Simulation summary

LiLa2HO3 [Immm, orthorhombic], (001) surface, O-terminated, with La beneath, from the bulk band edges | r²SCAN | electron affinity: 1.9 eV
CaZrO3 [R-3c, rhombohedral], (10-11) surface, CaO-terminated, with O beneath, from the bulk band edges | HSE | electron affinity: 1.5 eV
Gd5Y11O24 [P1, triclinic], (001) surface, GdO3-terminated, with Gd2YO3 beneath, from the bulk band edges | r²SCAN | electron affinity: 0.5 eV
Ba2Mg2P3 [C2/m, monoclinic], (001) surface, P-terminated, with Mg and Ba beneath, from the bulk band edges | r2SCAN+rVV10 | electron affinity: 4.0 eV
Ni3Se4O10Cl2 [C2/m, monoclinic], (021) surface, terminated by O (out of SeO), with Se (out of SeO) and NiO2Cl beneath, from the bulk band edges | r2SCAN+U | electron affinity: 3.2 eV
BaInNbO5 [C2/c, monoclinic], (110) surface, O-terminated, with Ba beneath, from the bulk band edges | r²SCAN | electron affinity: 2.5 eV
Al4SbAs3 [P-43m], (110) surface, ending in Al2SbAs over Al2As2, from the bulk band edges | HSE | electron affinity: 4.3 eV
V2WO8 [Cm, monoclinic], (010) surface, V2WO8-terminated, with V2WO8 beneath, from the bulk band edges | r²SCAN | electron affinity: 6.4 eV
TlDyTe2 [R-3m, rhombohedral], (10-14) surface, Te-terminated, with TlDy beneath, from the bulk band edges | r2SCAN+rVV10 (remark: 4f levels left out) | electron affinity: 3.3 eV
AgBF4 [Pnma, orthorhombic], (100) surface, F-terminated, with Ag beneath, from the bulk band edges | HSE | electron affinity: 3.0 eV
ordered Mg0.25Hg0.25Cd0.5S [I-42m, tetragonal], (101) surface, terminated by a half-occupied layer of Hg, with S beneath, from the bulk band edges | r2SCAN+rVV10 | electron affinity: 5.1 eV
CaBiVO5 [Pbca, orthorhombic], (001) surface, O-terminated, with O beneath, from the bulk band edges | r²SCAN | electron affinity: 3.5 eV
double perovskite Cs2NaYCl6, (111) surface, terminated by a half-occupied layer of Na, with CsCl3 beneath, from the bulk band edges | HSE | electron affinity: 0.4 eV
YVO4 [Cmcm, orthorhombic], (010) surface, terminated by a half-occupied layer of Y, with 2 O beneath, from the bulk band edges | r²SCAN | electron affinity: 3.5 eV
MgZn7O8 [P3m1], (21-30) surface, ending in half a plane of Zn2O2 over half a plane of Zn2O2, half a plane of Zn2O2, MgO (out of MgZnO2) and Zn2O2, from the bulk band edges | r²SCAN | electron affinity: 4.7 eV
diopside-type CaMgGe2O6, (001) surface, terminated by 2 O, with O beneath, from the bulk band edges | r²SCAN | electron affinity: 3.1 eV
BaCaGeS4 [P21/m, monoclinic], (10-1) surface, Ca-terminated, with 3 S beneath, from the bulk band edges | r2SCAN+rVV10 | electron affinity: 2.0 eV
SrSiTeO6 [P312, trigonal], (11-20) surface, O-terminated, with O and O beneath, from the bulk band edges | HSE | electron affinity: 3.4 eV
RbSbO2 [C2/c, monoclinic], (11-1) surface, O-terminated, with Sb beneath, from the bulk band edges | HSE | electron affinity: 2.3 eV
Sr4Hf3SnO12 [P-1, triclinic], (010) surface, terminated by 2 O, with Sr2HfSnO2 beneath, from the bulk band edges | HSE | electron affinity: 1.5 eV
Zn2Ge3O8 [P4332, cubic], (100) surface, terminated by a half-occupied layer of Zn, with Ge3O8, 2 Zn, Ge3O8, 2 Zn, Ge3O8, 2 Zn and Ge3O8 beneath, from the bulk band edges | HSE | electron affinity: 3.8 eV
C10H12MnN2O6 [C2/c, monoclinic], (010) surface, terminated by 2 H (out of O2H2), with 2 O (out of O2H2) and 2 H beneath, from the bulk band edges | HSE | electron affinity: 1.5 eV
NaLaNiWO6 [P21/m], (001) surface, ending in half a plane of Na2O2 over WO2, from the bulk band edges | HSE | electron affinity: 1.7 eV
AgAl3As2Te2 [P-4m2, tetragonal], (114) surface, AlAsTe-terminated, with AgAl beneath, from the bulk band edges | HSE | electron affinity: 3.7 eV